Simulation summary

We ran HSE06-D3(BJ)//r2SCAN+rVV10 on the reaction O-H* + O-HfCl3* → (O)2HfCl2* + HCl (later ligand exchange; following O-H* + HfCl4 → O-HfCl3* + HCl; the grafted Hf is bonded to one O and one OH of the surface) on α-cristobalite SiO₂(101) with 4.9 single Si-OH groups per nm² (1.63 nm² surface cell) (remark: r2SCAN+rVV10 missed its lab check on barriers) and found that its activation energy is 0.71 eV, its barrier for the back reaction of the adsorbed products is 0.17 eV and its overall barrier height, largest energy difference between any state and a later, higher one, counting desorption is 0.74 eV. When an O atom (neighbours Ga at 1.83 Å (which has 4 O), Ga at 1.86 Å (3 O), Zn at 1.99 Å (4 O); 3.2 Å from the defect) at an O vacancy holding one H (charge 0; as H on metal; the missing O was bonded to 3 Ga; nearest metals Ga at 1.8 Å, Ga at 1.8 Å, Ga at 2.0 Å, Ga at 3.5 Å and Zn at 3.5 Å) in amorphous InGaZnO_x (In/Ga/Zn molar ratio 1/3/2) is calculated with LAK on r2SCAN geometries (remark: a learned potential made the glass; it may ionize in a larger cell; this form is never the stable one in HSE06), the site-projected s spin magnetisation (PAW sphere) is 0.008 electrons and the p spin population ρp inside the atom's PAW sphere is 0.042 electrons. We ran r2SCAN meta-GGA on an In atom (bonded to 5 O; to 6 O without the defect; 2.27 Å from the defect) at an O vacancy (charge +2; the missing O was bonded to 3 In; nearest metals In at 2.3 Å, In at 2.6 Å, In at 2.7 Å, Ga at 2.8 Å and Ga at 3.1 Å) in InGaZnO₄ (amorphous, quench rate = 3 K/ps) (remark: such values missed their lab check, which had only other elements; a learned potential made the glass; the sign means little, as η is near 1) and found that its nuclear quadrupole interaction constant C_Q(¹¹⁵In) is -230 MHz and its ηQ is 0.90. We ran rev-vdW-DF2 on CH₂CC adsorbed on Ru/Si-terminated CsCl-type RuSi(110) (remark: this method missed its lab check) and found that its formation energy (reference species: CH₄(g), H₂(g)) is 4.27 eV. We ran r2SCAN meta-GGA on a Zn atom (bonded to 4 O; 2.51 Å from the defect) at interstitial H (charge +1; as a hydroxyl; nearest metals In at 2.3 Å, Zn at 2.5 Å, In at 2.6 Å, In at 2.6 Å and In at 2.9 Å) in amorphous ternary oxide containing indium and zinc in a mole ratio of 1 to 1 (remark: such values missed their lab check; a learned potential made the glass) and found that its C_Q(⁶⁷Zn) is -19.9 MHz and its ηQ is 0.61. We ran CCSD(T)//ωB97X-D3(BJ) on the gas-phase dissociative ionization e⁻ + S(OH)(OiPr) → S(OiPr)⁺ + OH + 2 e⁻ (remark: not checked against measurements) and found that its thermochemical threshold Eth(0 K) is 11.56 eV. We ran binary-encounter-Bethe (BEB) theory on Hartree-Fock orbitals with an ωB97M-V threshold on gaseous GeOCl (name: chlorooxogermanium) (remark: not checked against measurements; its ionization threshold is unsure) and found that its kiz (Maxwellian, Te = 2 eV) is 1.4e-16 m³/s, its kiz (Maxwellian, Te = 3 eV) is 1.3e-15 m³/s, its kiz (Maxwellian, Te = 5 eV) is 9.1e-15 m³/s and its kiz (Maxwellian, Te = 10 eV) is 4.9e-14 m³/s. We ran DFT-LDA on a 3-layer stack of GaS in AbbA BccB CbbC stacking (atomic planes listed from the bottom, A/B/C for anions and a/b/c for cations) (remark: not checked against measurements) and found that its valence band edge referenced to the upper vacuum level is -5.911 eV and its CBM energy referenced to the top-surface vacuum level is -4.184 eV. We ran harmonic transition-state theory on RPBE//rev-vdW-DF2 on the reaction Al(N(CH3)2)* + H* → Al* + HN(CH3)2* on Al-terminated Al3Ti(110) (remark: the saddle is only one stage's, and another may be higher; DFT didn't follow the whole path) and found that its log10 of the reverse reaction rate per site in s⁻¹ at unit coverages and 300 °C is 3.9. We ran r2SCAN with HSE06 band edges on palladium in an interstitial position in m-hafnium dioxide (optimal growth conditions for doping, Pd at 0 eV on a chemical-potential scale where the pure element is 0) (remark: a lower state may be missing; not checked against measurements) and found that its defect formation energy of the +2 charge state for EF at the valence band edge is -1.69 eV, its defect formation energy of the +1 charge state for EF at the valence band edge is 1.26 eV, its defect formation energy of the 0 charge state for EF at the valence band edge is 4.32 eV, its defect formation energy of the -1 charge state for EF at the valence band edge is 9.39 eV, its defect formation energy of the -2 charge state for EF at the valence band edge is 14.01 eV and its ΔHf (EF = E_VBM + Eg/2) is 3.99 eV. When an ordered monolayer of the phosphonic acid C10H6F17O3P (R-PO(OH)2 → RPO3H* + ½ H2, R = 1H,1H,2H,2H-perfluorodecyl) on unmodified tungsten (110) (molecular coverage 3.54 nm⁻², 1 per periodic cell) is calculated with r2SCAN+rVV10 on rev-vdW-DF2 geometries (remark: not checked against measurements), the grafting energy per molecule from the vapour onto the ungrafted surface (favourable when negative) is -3.45 eV and the work function of the bare surface is 5.01 eV. We ran transition-state theory on r2SCAN+rVV10 on the reaction Si-CH3 + CH3OH → Si-OCH3 + CH4 of one molecule with one Si-CH3 bond in organosilicate glass (SiCOH) with CH3/Si = 2/3 (Si₂₇C₁₈O₄₅H₅₄ model) (a single typical 1.83 Å bond between the attacked Si (bound to 3 O, 1 C) and the leaving C (bound to 3 H, 1 Si, angles to the bond 108°, 111°, 113°)) (remark: not checked against measurements; the glass is a bond-switching model; may be several orders of magnitude too high; no tunnelling or back reaction) and found that its log10 of the rate constant in s⁻¹ from the pre-reaction complex at 25 °C is -16.6 and its log10 of the reaction rate per bond in s⁻¹ at 25 °C, in equilibrium with the gas at 1 bar is -25.0.